DFT results

formula  system  theory  remark  quadrupole coupling C_Q of ²H [MHz]  field-gradient asymmetry η
a-InGaZnO$_4$ (low density, 4.75 g/cc)  H atom (neighbours Ga at 1.60 Å (which has 3 O), In at 2.23 Å (4 O); nearest O at 2.79 and 2.89 Å) at an O vacancy holding one H (charge -1; as H on metal; the missing O was bonded to 2 In and 1 Ga; nearest metals Ga at 1.8 Å, In at 2.2 Å, Zn at 2.7 Å, Ga at 3.0 Å and In at 3.2 Å)  HSE06 on r2SCAN geometries  such values missed their lab check, which had only other elements; a learned potential made the glass; it may ionize in a larger cell; metals trap two of the electrons, and in HSE06 such forms are almost never as stable as charge +1  0.077  0.11